Calculated properties

Within HSE06 + spin-orbit coupling, negative charge carriers (e⁻) in Ag₂IF·H₂O (space group #4) is found to have a Seebeck coefficient at 900 K and a carrier concentration of 1e+18 cm⁻³ of -479 μV/K, a Seebeck coefficient at 900 K and a carrier concentration of 1e+19 cm⁻³ of -285 μV/K and a Seebeck coefficient at 900 K and a carrier concentration of 1e+20 cm⁻³ of -117 μV/K.
Electrons in PrBi2O4Br (space group P4/mmm) was studied in r2SCAN + spin-orbit coupling, where its Seebeck coefficient at 900 K and a carrier concentration of 1e+18 cm⁻³ equals -498 μV/K, its Seebeck coefficient at 900 K and a carrier concentration of 1e+19 cm⁻³ equals -302 μV/K and its Seebeck coefficient at 900 K and a carrier concentration of 1e+20 cm⁻³ equals -130 μV/K.
PdGeF₆ (space group #163) was studied in DFT (r2SCAN), where its one-dimensional rms displacement of Pd atoms at 0 K equals 0.037 Å, its one-dimensional rms displacement of Ge atoms at 0 K equals 0.036 Å and its one-dimensional rms displacement of F atoms at 0 K equals 0.061 Å.
Within DFT (r2SCAN), Mn5Si3-type Y₅Si₃ is found to have a ρ(300 K) of 130.0 μΩ cm. In experiments on Y5Si3 (P63/mcm), the resistivity is 102 μΩ cm (293 K).